Calculated properties

formula & system & functional & remark & surface energy (mean of both faces, relative to the crystal and free H2O at 0 K) [J/m^2] & [E(slab + n H$_2$O) − E(bare slab) − n E(H$_2$O)]/n [eV] \\
\hline
freestanding nanosheet of polar Pmn2_1-phase HfO$_2$ with (010) faces and 6 cation layers & indices for (a, b, c) = (3.4, 5.1, 3.8) Å, 1 H$_2$O(ads) per 26 Å² on each side & PBEsol on r²SCAN+rVV10 geometries & the same calculation in r2SCAN+rVV10 missed its lab check & 0.35 & -1.040 \\